First-principles data

formula, symmetry, method, result
cubic antiperovskite Li₃SeF, -, r2SCAN meta-GGA, atomic volume 12.4 Å³ per atom
Ta₃Au₂C₂, P-3m1, r2SCAN meta-GGA, calculated density 16.10 g/cm3; ΔE vs. competing phases 28 meV atom⁻¹; cohesive energy per atom 7.00 eV atom⁻¹; DOS at the Fermi level 0.54 per eV per atom
TlTaWMoSe6, P-6, HSE06 hybrid DFT, calculated E_gap 1.28 eV
SbAs (antimony arsenide), P2₁3, r²SCAN+rVV10, magnetic moment 0.00 Bohr magnetons per atom